{"compound": "InNaP₂Sn", "space_group": "R3m", "system": "temperature: 300", "method": "r2SCAN+rVV10", "κL along the highest-κ direction at 300 K (r2SCAN, BTE) [W/(m·K)]": 5.60, "isotropic average of the lattice thermal conductivity tensor at 300 K without isotopic disorder (phonon Boltzmann equation, r2SCAN meta-GGA) [W/(m·K)]": 4.44, "four-phonon scattering fraction for heat-carrying modes at 300 K from the Boltzmann transport equation with r2SCAN [%]": 13.6, "phonon MFP at 50% of cumulative κL at 300 K from the Boltzmann transport equation with r2SCAN [nm]": 25.7, "r2SCAN-BTE κl ∥ a at 300 K [W/(m·K)]": 5.60, "component of the lattice thermal conductivity tensor along b at 300 K (DFT-r2SCAN, BTE) [W/(m·K)]": 5.60}
{"compound": "Cs₂HgSnTe₄", "space_group": "I-42m", "system": "temperature: 300", "method": "r2SCAN+rVV10", "κL along the highest-κ direction at 300 K (r2SCAN, BTE) [W/(m·K)]": 0.91, "isotropic average of the lattice thermal conductivity tensor at 300 K without isotopic disorder (phonon Boltzmann equation, r2SCAN meta-GGA) [W/(m·K)]": 0.65, "four-phonon scattering fraction for heat-carrying modes at 300 K from the Boltzmann transport equation with r2SCAN [%]": 11.0, "phonon MFP at 50% of cumulative κL at 300 K from the Boltzmann transport equation with r2SCAN [nm]": 14.3, "r2SCAN-BTE κl ∥ a at 300 K [W/(m·K)]": 0.51, "component of the lattice thermal conductivity tensor along b at 300 K (DFT-r2SCAN, BTE) [W/(m·K)]": 0.51}
{"compound": "LaO₆Ta₃", "space_group": "P6₃22", "system": "temperature: 300", "method": "r2SCAN", "κL along the highest-κ direction at 300 K (r2SCAN, BTE) [W/(m·K)]": 35.65, "isotropic average of the lattice thermal conductivity tensor at 300 K without isotopic disorder (phonon Boltzmann equation, r2SCAN meta-GGA) [W/(m·K)]": 26.44, "four-phonon scattering fraction for heat-carrying modes at 300 K from the Boltzmann transport equation with r2SCAN [%]": 2.8, "phonon MFP at 50% of cumulative κL at 300 K from the Boltzmann transport equation with r2SCAN [nm]": 66.5, "r2SCAN-BTE κl ∥ a at 300 K [W/(m·K)]": 35.65, "component of the lattice thermal conductivity tensor along b at 300 K (DFT-r2SCAN, BTE) [W/(m·K)]": 35.65}
{"compound": "zinc-blende AsIn", "method": "r2SCAN+rVV10", "κL along the highest-κ direction at 300 K (r2SCAN, BTE) [W/(m·K)]": 26.81}
{"compound": "CuMgHg2GaTe5", "space_group": "C2", "system": "temperature: 300", "method": "r2SCAN", "κL along the highest-κ direction at 300 K (r2SCAN, BTE) [W/(m·K)]": 0.85, "isotropic average of the lattice thermal conductivity tensor at 300 K without isotopic disorder (phonon Boltzmann equation, r2SCAN meta-GGA) [W/(m·K)]": 0.67, "four-phonon scattering fraction for heat-carrying modes at 300 K from the Boltzmann transport equation with r2SCAN [%]": 36.4, "phonon MFP at 50% of cumulative κL at 300 K from the Boltzmann transport equation with r2SCAN [nm]": 6.8, "r2SCAN-BTE κl ∥ a at 300 K [W/(m·K)]": 0.78, "component of the lattice thermal conductivity tensor along b at 300 K (DFT-r2SCAN, BTE) [W/(m·K)]": 0.34}
{"compound": "zincblende MgSe", "system": "temperature: 300, grain: 20", "method": "r2SCAN", "κL along the highest-κ direction at 300 K (r2SCAN, BTE) [W/(m·K)]": 26.87, "isotropic average of the lattice thermal conductivity tensor at 300 K without isotopic disorder (phonon Boltzmann equation, r2SCAN meta-GGA) [W/(m·K)]": 29.83, "four-phonon scattering fraction for heat-carrying modes at 300 K from the Boltzmann transport equation with r2SCAN [%]": 15.8, "phonon MFP at 50% of cumulative κL at 300 K from the Boltzmann transport equation with r2SCAN [nm]": 89.9, "r2SCAN-BTE κl ∥ a at 300 K [W/(m·K)]": 26.87, "component of the lattice thermal conductivity tensor along b at 300 K (DFT-r2SCAN, BTE) [W/(m·K)]": 26.87}
{"compound": "BeO₂Zn", "space_group": "I-42d", "system": "temperature: 300", "method": "r2SCAN", "κL along the highest-κ direction at 300 K (r2SCAN, BTE) [W/(m·K)]": 28.23, "isotropic average of the lattice thermal conductivity tensor at 300 K without isotopic disorder (phonon Boltzmann equation, r2SCAN meta-GGA) [W/(m·K)]": 28.20, "four-phonon scattering fraction for heat-carrying modes at 300 K from the Boltzmann transport equation with r2SCAN [%]": 4.2, "phonon MFP at 50% of cumulative κL at 300 K from the Boltzmann transport equation with r2SCAN [nm]": 156.0, "r2SCAN-BTE κl ∥ a at 300 K [W/(m·K)]": 28.23, "component of the lattice thermal conductivity tensor along b at 300 K (DFT-r2SCAN, BTE) [W/(m·K)]": 28.23}
{"compound": "Ba₃S₈V₂", "space_group": "I-43d", "system": "temperature: 300", "method": "r2SCAN", "κL along the highest-κ direction at 300 K (r2SCAN, BTE) [W/(m·K)]": 0.37, "isotropic average of the lattice thermal conductivity tensor at 300 K without isotopic disorder (phonon Boltzmann equation, r2SCAN meta-GGA) [W/(m·K)]": 0.38, "four-phonon scattering fraction for heat-carrying modes at 300 K from the Boltzmann transport equation with r2SCAN [%]": 15.0, "phonon MFP at 50% of cumulative κL at 300 K from the Boltzmann transport equation with r2SCAN [nm]": 6.8, "r2SCAN-BTE κl ∥ a at 300 K [W/(m·K)]": 0.37, "component of the lattice thermal conductivity tensor along b at 300 K (DFT-r2SCAN, BTE) [W/(m·K)]": 0.37}